First-principles data

bare (100) face of TiN, reaction [C2H5O]* + RuCp2 → C5H5* + [C2H5O]Ru(C5H5) (RuCp2 = bis(cyclopentadienyl)ruthenium) at a full inhibitor layer of ethanol (bound by EtOH → C2H5O* + ½ H2; 6.7 per nm²), less one molecule per cell,, 1.78 nm² surface unit cell by optB88-vdW//r2SCAN+rVV10 (remark: not checked against measurements; a lower path may exist; from a constrained structure, not a true saddle) => apparent activation energy relative to the separated reactants 3.86 eV
rutile (titanium dioxide), V<sub>Ti</sub>, charge -4, atom: O with 2 Ti at 1.82 Å, 2.1 Å from the defect by r2SCAN ΔSCF (remark: such values missed their lab check) => change in oxygen 1s binding energy from its perfect-crystal value -0.20 eV, initial-state term of ΔE<sub>B</sub>(O 1s) (defective minus perfect crystal) -0.08 eV, ΔE<sub>B</sub>(O 1s) due to final-state effects (vs. the pristine host) -0.12 eV
dissociative ionization of gaseous AlBr<sub>3</sub>(CO) into AlBr<sub>2</sub>(CO) + Br⁺ + 2 e⁻ by electron impact by B2GP-PLYP-D3(BJ)//ωB97X-D3(BJ) (remark: not checked against measurements) => thermodynamic threshold energy at 0 K 15.98 eV
amorphous In-Zn oxide (In:Zn = 2:1), O atom (bonded to 3 In and 1 Zn; 3.26 Å from the defect) at an O vacancy holding one H (charge +1; as H on metal; the missing O was bonded to 3 In; nearest metals In at 2.0 Å, In at 2.1 Å, In at 2.8 Å, In at 3.3 Å and In at 3.7 Å) by r2SCAN meta-GGA (remark: such values missed their lab check; a learned potential made the glass; the sign means little, as η is near 1) => ¹⁷O C_Q 2.96 MHz, asymmetry parameter η of the electric field gradient tensor 0.94
Br-loss channel forming Ru(CO)<sub>4</sub>⁻ in DEA to gaseous RuBr(CO)<sub>4</sub> by ωB97M-V//ωB97X-D3(BJ) (remark: not checked against measurements) => thermodynamic threshold energy at 0 K 0.72 eV
porous OSG (SiCOH) network of composition Si<sub>27</sub>C<sub>18</sub>O<sub>45</sub>H<sub>54</sub> with three Si atoms for every two methyl groups, reaction Si-O + HBr → Si-Br + H-O of one molecule with one Si-O bond, one 1.63 Å bond chosen for a low-energy final state, first coordination shell 3 O + 1 C around the attacked Si and 2 Si around the leaving O, whose bond angle is 151° by r2SCAN+rVV10 (remark: the glass is a bond-switching model; rough, as the saddle's unstable mode wasn't resolved) => ΔE<sub>ZPE</sub> at the TS (vs. free gas + empty glass) 0.12 eV
adsorbed SiH<sub>2</sub>F<sub>2</sub> on Ni–Si-terminated NiSi(010) (lattice constants ordered b < a < c) by detailed balance with unit sticking on optB88-vdW//rev-vdW-DF2 (remark: the same calculation in rev-vdW-DF2 missed its lab check on binding energies) => log10(k<sub>d</sub>/s⁻¹) for desorption at 200 °C 9.5, log10(k<sub>d</sub>/s⁻¹) for desorption at 300 °C 10.7, log10(k<sub>d</sub>/s⁻¹) for desorption at 400 °C 11.6
gas-phase reaction SiH2(NHtBu)2 + HF → SiHF(NHtBu)2 + H2 by ωB97M-V//PBE0-D3(BJ) => reaction enthalpy at 298 K -149.9 kJ mol⁻¹, reaction free energy at 298 K and 1 bar -143 kJ mol⁻¹, reaction free energy at 500 K and 1 bar -139 kJ mol⁻¹, reaction free energy at 700 K and 1 bar -135 kJ mol⁻¹